First-principles data

| Crystal | System | Theory | Remark | Energy released on binding 2 free H atoms, for EF = E_VBM of amorphous InGaZn4O7 [eV] | E_bind(2 H) referenced to free atoms, positive for binding, at EF = midgap of a-InGaZn4O7 [eV] |
|---|---|---|---|---|---|
| an O vacancy with added 2 H near the interface of amorphous Al2O3 on amorphous InGaZn4O7 | 0.2 Å into the amorphous Al2O3 from interface 1 | DFT-HSE06 | one site in one model; a nearby site is lower; a lower state of another sort isn't counted; a lower structure may be missing; the passivant doesn't stay bonded at the defect; not checked against measurements | 8.51 | 6.04 |